Within r²SCAN, Pd on Ni's site in amorphous Ni55W45 (mean over sites) (remark: this method missed its lab check; a learned potential made the glass; some hops end in hardly any well; only 2 sites gave a value; sites were chosen for an easy hop of the host's atom) is found to have a vacancy-hop activation energy relative to Ni self-diffusion (migration barrier difference minus binding energy) of -0.10 eV.